HISS predicts that C_O + H near the interface of amorphous HfO2 on amorphous InGa3Zn2O8 (1.9 angstroms inside the InGa3Zn2O8 (amorphous) from interface 1) (remark: one site in one model; one charge is only metastable; the glass itself may hold the carrier; the same calculation in HSE06 missed its lab check) has a transition level above valence band of amorphous InGa3Zn2O8 (+1/0) of 4.51 eV.